According to DFT-PBEsol, Y2CuO2 (I4/mmm) has a mean atomic volume of 17.2 Å3/atom.